compound	space group	theory	mean nearest-neighbour (NN) distance of copper for a coordination number of 3 [angstrom]
Sc2CuC2	C2/m	DFT-r2SCAN	1.996